{"compound": "p(2×2)-O/Ir(111) (0.25 ML, fcc hollow)", "system": "surface Ir atom (bonded to 9 Ir, and to C of the adsorbate; 1.1 Å below the adsorbate-free surface's top heavy atom) beside intact adsorbed (1,3-cyclohexadiene)(methylcyclopentadienyl)iridium, coverage = 0.98/nm2", "method": "RPBE ΔSCF on r2SCAN+rVV10 geometries", "remark": "its lab check passed, but had no case like this; partly dissociated, with a bond stretched by over 18%; a bond of the surface opens", "XPS chemical shift of Ir 4f7/2 from the substrate component [eV]": -0.40}